Calculated properties

Task: estimate the PBEsol result for S replacing Si at the (131) twin boundary of C54-type TiSi$_2$ (1.37 solute atoms nm⁻², cell setting with a shortest and c longest) (remark: not checked against measurements).
Answer: segregation energy from the same sort of site in bulk TiSi2 (negative if bound) (most stable site) -0.24 eV